| Crystal | Space group | Method | Free-carrier plasma frequency [eV] | v<sub>F</sub>,rms [×10⁵ m/s] | Product of electrical resistivity ρ and carrier mean free path λ [×10⁻¹⁶ Ω m²] | Lowest Drude plasma frequency [eV] | Plasma frequency along the direction where it is highest [eV] | Resistivity scaling figure of merit ρλ for the best axis [×10⁻¹⁶ Ω m²] |
|---|---|---|---|---|---|---|---|---|
| La4SiBiTe2 | P2/m | r2SCAN+rVV10 | 3.07 | 6.34 | 33.4 | 2.99 | 3.14 | 32.5 |